compound & case & method & remark & smallest interatomic distance between non-bonded adsorbate Cl and surface Hf atoms [angstrom] & largest Δd(Si-Si) on adsorption [angstrom] & largest change in Si-Cl bond length on adsorption [angstrom] \\
\hline
Si2Cl6 adsorbed on fluorinated monoclinic HfO2(-111), with 18.3 F per nm² & coverage 0.76 per nm², intact & r²SCAN+rVV10 & the surface is metastable, as it has a lower form & 3.91 & 0.036 & 0.017 \\